Compound  Symmetry  Case  Functional  Remark  Electron work function [eV]
Mg2Pd4Sn3  -  (001) film, about 9 Å thick ({0001} on the underlying hexagonal axes)  hybrid DFT (HSE06)  -  4.8
Ge5Si3C2(010) surface  Imm2, #44  slab thickness = 7.3 Å  HISS  doubtful  4.7